First-principles data

r2SCAN+rVV10 predicts that the (01-18) face of sodium lithium scandium telluride NaLiSc2Te4 in R-3m has a specific surface energy of 0.42 J/m^2.

r2SCAN predicts that the (10-13) face of scandium zirconium nitride ScZr2N3 in P-3m1 has a specific surface energy of 1.97 J/m^2.

r2SCAN+rVV10 gives CsAlTeS in Cc a bulk modulus B of 16 GPa.

HSE06 gives Bi31MoAs16SeS31 in Pm a theoretical E_gap of 0.69 eV.